crystal & space group & method & theoretical band-gap energy [eV] \\
\hline
KHBr3 & P21/c & HSE06 & 0.09 \\